First-principles data

| Compound | Functional | Remark | Adsorption energy from the free atom (negative if bound) [eV] |
|---|---|---|---|
| lone Mo adatom on the Sb-alloyed Cu(111) surface, with Sb in 25% of top-layer sites | r2SCAN+rVV10 | this method missed its lab check on metal adatoms; functionals disagree on its spin; the added element's arrangement is assumed | -2.379 |
| adsorbed Ag monomer on TiN(111) precovered with one monolayer of O in the positions of the next N atoms | rev-vdW-DF2 | the same calculation in r2SCAN+rVV10 missed its lab check on metal adatoms; an idealized termination | -1.050 |
| lone Cu adatom on the Cr-alloyed Mo(110) surface, with Cr in 25% of top-layer sites | r2SCAN+rVV10 | this method missed its lab check on metal adatoms; the added element's arrangement is assumed | -3.776 |
| a single Cu adatom on Ta(110) with In in a quarter of its top layer | r2SCAN+rVV10 | this method missed its lab check on metal adatoms; the added element's arrangement is assumed | -3.867 |